A B_N center in hexagonal Co3N (on 1 of 6 sublattice sites) was studied in HSEsol, where its net spin moment of the cell equals 31.98 μB and its largest spin moment on one atom equals 1.857 μB. Within PBEsol, a (100)-oriented YNbSi surface [P4/nmm] (t_film = 5.9 Å) is found to have a surface energy of 2.01 J/m2.